Simulation summary

compound	space group	theory	fully quasiharmonic direction-averaged coefficient of linear thermal expansion at room temperature (r²SCAN+U) [ppm/K]	proportion of the positive part of the thermal expansion coefficient α at room temperature cancelled by phonons with Grüneisen parameter γ < 0, from r2SCAN with a Hubbard U correction [%]	r2SCAN+U lattice thermal conductivity divided by linear CTE at room temperature [MW/m]
orthorhombic Pt₂TiO₆	Pbcn, no. 60	r2SCAN+U	4.2	0.00	6.72